{"compound": "tetragonal AgCuHgSnS4", "space_group": "I-4", "system": "ε_biax = +0.5% in the (100) plane", "method": "r2SCAN", "lowest optical-branch frequency at the BZ center (negative for an imaginary mode) [cm⁻¹]": 32.27}
{"compound": "triclinic AlIn3N2PAs", "space_group": "P1", "system": "uniaxially strained by -1% along [001]", "method": "PBEsol", "lowest optical-branch frequency at the BZ center (negative for an imaginary mode) [cm⁻¹]": 75.10}
{"compound": "Sr2Ca2P2S", "space_group": "I4/mmm", "method": "PET-OMat-S (machine-learned potential)", "lowest optical-branch frequency at the BZ center (negative for an imaginary mode) [cm⁻¹]": -65.33}
{"compound": "tetragonal RhPdZnAl", "space_group": "P4mm", "system": "uniaxially strained by +3% along [110]", "method": "PET-MAD-S 1.6 (machine-learned potential)", "lowest optical-branch frequency at the BZ center (negative for an imaginary mode) [cm⁻¹]": 107.7}
{"compound": "tetragonal CaFeRuGe2", "space_group": "I-4m2", "method": "r2SCAN", "lowest optical-branch frequency at the BZ center (negative for an imaginary mode) [cm⁻¹]": 113.6}
{"compound": "tetragonal Nb3Mn2Fe", "space_group": "P4/mmm", "method": "r2SCAN", "lowest optical-branch frequency at the BZ center (negative for an imaginary mode) [cm⁻¹]": 95.83}
{"compound": "tetragonal TiSiO4", "space_group": "I-4", "method": "MACE-MPA-0 (machine-learned potential)", "lowest optical-branch frequency at the BZ center (negative for an imaginary mode) [cm⁻¹]": 76.91}
{"compound": "orthorhombic MgTa2S6", "space_group": "Imm2", "method": "PBEsol", "lowest optical-branch frequency at the BZ center (negative for an imaginary mode) [cm⁻¹]": -69.66}